Calculations on CdCaF₄ (P4/mmm, no. 123) with r2SCAN+D4 yield an energy of mixing from CaF2 and CdF2 in the Fm-3m structure of 3.317 meV/atom.